{"formula": "ordered Mg0.25Zn0.75Se", "sg": "P-43m", "case": "Cu replacing Zn (CuZn), an ordered alloy", "xc": "DD-RSH-CAM", "remark": "this method missed its lab check", "highest stable defect charge state [e]": 0.00, "lowest charge state that is stable [e]": -1}
{"formula": "oxidation of the Ge–Si bond in SiGe (modeled by the cluster GeH(OH)2-SiH3) by H2O2 combined with HF in aqueous solution", "case": "3 further explicit waters, etchant at 1 mol/L, its parts already together, multistep oxidation", "xc": "LC-ωPBE-D3(BJ)/SMD//B3LYP-D4", "remark": "this method missed its lab check; no saddle was found, so a constrained structure stands in for it", "relative free energy of TS2 at 25 °C (Si-O bond formation, separated reactants taken as zero) [kJ/mol]": 35.7, "Gibbs free energy of the fourth transition state (Si-F bond cleavage) relative to the separated reactants at 25 °C [kJ/mol]": 55.1}
{"formula": "Cl on O's site in amorphous Ga-Zn oxide (Ga:Zn = 2:1)", "case": "at an O site originally bonded to Ga at 1.94 Å, Zn at 1.97 Å, Zn at 1.98 Å, Ga at 2.13 Å, Fermi level at the conduction band minimum, against ½Cl2 and ½O2", "xc": "DD-PBE0", "remark": "a learned potential made the glass; not checked against measurements; one site in one model", "formation energy of the defect in the +1 charge state [eV]": 2.82, "formation energy of the defect in the -1 charge state [eV]": 2.20}
{"formula": "SiClF3* → SiF3* + Cl* on the Ni/Si-terminated NiSi(010) surface (lattice parameters b < a < c)", "xc": "harmonic transition-state theory on RPBE//rev-vdW-DF2", "log₁₀(k_−1/s⁻¹), reverse step, per site with θ = 1 for each reacting adsorbate, T = 300 °C": 0.0, "log10 of the reaction probability per gas-surface collision at 300 °C": -11.6}